Calculations on AlTa₄Te₆Se₂ (Imm2) with r2SCAN+rVV10 yield an E above hull of 0.0 meV atom⁻¹, a cohesive energy (E_coh) of 5.01 eV/atom, a ρ of 8.29 g/cc and a formation energy E_f calculated with spin–orbit coupling (SOC) of -0.575 eV/atom.